DFT results

Q: What does DFT-r2SCAN give for La₄C₂N₅ [C2/m, no. 12]?
A: The C_abs/V of a small sphere in water (400–700 nm) is 11 μm²/μm³ and the C_abs/V of a small sphere in water (700–1350 nm) is 8.6 μm²/μm³.

Task: estimate the DFT-r2SCAN result for Y₂Ni₃ [Fdd2, no. 43].
Answer: C_abs/V of a small sphere in water (400–700 nm) 16 μm²/μm³ and C_abs/V of a small sphere in water (700–1350 nm) 4.8 μm²/μm³

Task: estimate the r²SCAN+U result for Ba2Ti2O5 [Pmmm].
Answer: C_abs/V of a small sphere in water (400–700 nm) 6.3 μm²/μm³ and C_abs/V of a small sphere in water (700–1350 nm) 9.5 μm²/μm³

Q: What does DFT-r2SCAN give for YPt2Al9 [I41/amd]?
A: The C_abs/V of a small sphere in water (400–700 nm) is 11 μm²/μm³ and the C_abs/V of a small sphere in water (700–1350 nm) is 3.2 μm²/μm³.

Task: estimate the DFT-r2SCAN result for Pd₁₂GaSb₃ [P4/mmm, no. 123].
Answer: C_abs/V of a small sphere in water (400–700 nm) 13 μm²/μm³ and C_abs/V of a small sphere in water (700–1350 nm) 3.1 μm²/μm³

Task: estimate the DFT-r2SCAN result for ZrCu₂Zn₉ [P6/mmm, no. 191].
Answer: C_abs/V of a small sphere in water (400–700 nm) 8.9 μm²/μm³ and C_abs/V of a small sphere in water (700–1350 nm) 3.9 μm²/μm³

Task: estimate the DFT-r2SCAN result for SrNi₂Cu₃ [P6/mmm, no. 191].
Answer: C_abs/V of a small sphere in water (400–700 nm) 17 μm²/μm³ and C_abs/V of a small sphere in water (700–1350 nm) 6.0 μm²/μm³

Task: estimate the r²SCAN+rVV10 result for LaY₂Bi₃ [P3̄m1, no. 164].
Answer: C_abs/V of a small sphere in water (400–700 nm) 11 μm²/μm³ and C_abs/V of a small sphere in water (700–1350 nm) 4.3 μm²/μm³

Task: estimate the DFT-r2SCAN result for Heusler Co₂FeGe [Fm3̄m, no. 225].
Answer: C_abs/V of a small sphere in water (400–700 nm) 13 μm²/μm³ and C_abs/V of a small sphere in water (700–1350 nm) 7.2 μm²/μm³

Task: estimate the DFT-r2SCAN result for ScAl₇ [Fm3̄m, no. 225].
Answer: C_abs/V of a small sphere in water (400–700 nm) 7.9 μm²/μm³ and C_abs/V of a small sphere in water (700–1350 nm) 2.3 μm²/μm³

Task: estimate the DFT-r2SCAN result for Rh₄AgGa₅ [P4/mmm, no. 123].
Answer: C_abs/V of a small sphere in water (400–700 nm) 18 μm²/μm³ and C_abs/V of a small sphere in water (700–1350 nm) 4.6 μm²/μm³

Task: estimate the DFT-r2SCAN result for Er₂Pd₂Pb [P4/mbm, no. 127].
Answer: C_abs/V of a small sphere in water (400–700 nm) 16 μm²/μm³ and C_abs/V of a small sphere in water (700–1350 nm) 5.7 μm²/μm³

Q: What does DFT-r2SCAN give for AgIr₄S₈ [C2/m, no. 12]?
A: The C_abs/V of a small sphere in water (400–700 nm) is 6.6 μm²/μm³ and the C_abs/V of a small sphere in water (700–1350 nm) is 3.1 μm²/μm³.

Task: estimate the DFT-r2SCAN result for Zr₃Ir₂PtZn₃ [P6̄2m, no. 189].
Answer: C_abs/V of a small sphere in water (400–700 nm) 14 μm²/μm³ and C_abs/V of a small sphere in water (700–1350 nm) 5.7 μm²/μm³

Task: estimate the DFT-r2SCAN result for TiMo₂Cr [F4̄3m, no. 216].
Answer: C_abs/V of a small sphere in water (400–700 nm) 9.4 μm²/μm³ and C_abs/V of a small sphere in water (700–1350 nm) 3.8 μm²/μm³

Q: What does DFT-r2SCAN give for Sc₄GaAsTe₂ [P2/m, no. 10]?
A: The C_abs/V of a small sphere in water (400–700 nm) is 14 μm²/μm³ and the C_abs/V of a small sphere in water (700–1350 nm) is 7.4 μm²/μm³.